Within DFT (r2SCAN), Cu<sub>4</sub>La<sub>3</sub>SbO<sub>4</sub>S<sub>2</sub>Se<sub>2</sub> [I4mm, #107] is found to have an E<sub>form</sub> of -1.91 eV atom⁻¹.
Within DFT (LDA), NpSe [Fm-3m] (remark: doubtful: it includes the strain energy of another functional's geometry) is found to have an E<sub>form</sub> of -0.73 eV atom⁻¹.
Within PET-OMat-S (machine-learned potential), TiSiNbGe<sub>3</sub> [C2, #5] is found to have an E<sub>form</sub> of -0.41 eV atom⁻¹.
Within DFT (r2SCAN), CaZnCdTeO<sub>6</sub> [R3, #146] is found to have an E<sub>form</sub> of -1.78 eV atom⁻¹.
MgHf<sub>3</sub>Pt<sub>2</sub> [Pmc2<sub>1</sub>, #26] was studied in DFT (r2SCAN), where its E<sub>form</sub> equals -0.85 eV atom⁻¹.
Within optB88-vdW, a sheet of NbWS<sub>3</sub>Se [Pm, #6] (1 layer) is found to have an E<sub>form</sub> of -0.97 eV atom⁻¹.
padmaite (PdBiSe) was studied in PET-MAD-S 1.6 (machine-learned potential), where its E<sub>form</sub> equals -0.42 eV atom⁻¹.
Within r2SCAN+SOC, AuCuIn [I4/mmm, #139] (remark: doubtful: it includes the strain energy of another functional's geometry) is found to have an E<sub>form</sub> of -0.16 eV atom⁻¹.
Within DFT-PBEsol, MnNi2Ga3 [P4/mmm] is found to have an E<sub>form</sub> of -0.32 eV atom⁻¹.
Within PET-MAD-S 1.6 (machine-learned potential), CaRuAsF [P4/nmm, #129] is found to have an E<sub>form</sub> of -2.09 eV atom⁻¹.
Within rVV10, a sheet of Hf<sub>2</sub>Zr<sub>2</sub>SnS<sub>10</sub> [C2/m, #12] (1 layer) is found to have an E<sub>form</sub> of -1.35 eV atom⁻¹.
Ag2InBS4 [I-4] was studied in MS0 (remark: doubtful: it includes the strain energy of another functional's geometry), where its E<sub>form</sub> equals -0.36 eV atom⁻¹.
ZrTiCu [I4mm, #107] was studied in PET-OMat-S (machine-learned potential), where its E<sub>form</sub> equals -0.12 eV atom⁻¹.
V<sub>5</sub>Ni [Cmmm, #65] was studied in DFT (r2SCAN), where its E<sub>form</sub> equals -0.07 eV atom⁻¹.
Within MACE-MPA-0 (machine-learned potential), Au1 K1 O2 Rb4 Te1 [P4/mmm] is found to have an E<sub>form</sub> of -1.09 eV atom⁻¹.
Within DFT-PBEsol, Ir5InAl4 [P4/mmm] is found to have an E<sub>form</sub> of -0.76 eV atom⁻¹.
CsZnI3 [C2/m] was studied in MS2 (remark: doubtful: it includes the strain energy of another functional's geometry), where its E<sub>form</sub> equals -1.15 eV atom⁻¹.
Within optB88-vdW, BaSr<sub>3</sub>Ir<sub>4</sub> [Pm, #6] (remark: doubtful: it includes the strain energy of another functional's geometry) is found to have an E<sub>form</sub> of -0.30 eV atom⁻¹.
Within vdW-DF-cx, Sc<sub>3</sub>As<sub>2</sub>S [C2/c, #15] (remark: doubtful: it includes the strain energy of another functional's geometry) is found to have an E<sub>form</sub> of -1.74 eV atom⁻¹.
Within r2SCAN+rVV10, ZrW2Te6 [P-31m] is found to have an E<sub>form</sub> of -0.23 eV atom⁻¹.
Ni<sub>9</sub>Ag<sub>2</sub>AuC<sub>3</sub> [P-3m1, #164] was studied in SevenNet-0 (machine-learned potential), where its E<sub>form</sub> equals 0.07 eV atom⁻¹.
Within MS0, FeAuSb<sub>4</sub> [P2<sub>1</sub>/c, #14] (remark: doubtful: it includes the strain energy of another functional's geometry) is found to have an E<sub>form</sub> of -0.09 eV atom⁻¹.
La<sub>4</sub>H<sub>8</sub>BrCl<sub>3</sub> [Pm, #6] was studied in r2SCAN+D3(BJ), where its E<sub>form</sub> equals -1.44 eV atom⁻¹.
Al<sub>2</sub>B<sub>5</sub>N<sub>7</sub> [C2, #5] was studied in DFT-PBEsol, where its E<sub>form</sub> equals -1.14 eV atom⁻¹.
Mg<sub>6</sub>Pd<sub>5</sub>Sn [Immm, #71] was studied in r2SCAN+D3(BJ)-ATM, where its E<sub>form</sub> equals -0.62 eV atom⁻¹.
Within DFT-PBEsol, NdY3S6 [P21/m] is found to have an E<sub>form</sub> of -2.16 eV atom⁻¹.
Within rVV10, a sheet of TaWS<sub>4</sub> [Pmmn, #59] (1 layer) is found to have an E<sub>form</sub> of -0.93 eV atom⁻¹.
Ge<sub>3</sub>Se<sub>5</sub>O [P1, #1] was studied in DFT-PBEsol, where its E<sub>form</sub> equals -0.36 eV atom⁻¹.
Zr<sub>6</sub>ON [P312, #149] was studied in WC (remark: doubtful: it includes the strain energy of another functional's geometry), where its E<sub>form</sub> equals -1.32 eV atom⁻¹.
Cu<sub>2</sub>CdSiSe<sub>3</sub>Te [Cm, #8] was studied in DFT (r2SCAN), where its E<sub>form</sub> equals -0.40 eV atom⁻¹.
Fe2TlS2 [I4/mmm] was studied in DFT (r2SCAN), where its E<sub>form</sub> equals -0.28 eV atom⁻¹.
BaPbSr2Hf2S8 [Amm2] was studied in PET-OMat-S (machine-learned potential), where its E<sub>form</sub> equals -1.60 eV atom⁻¹.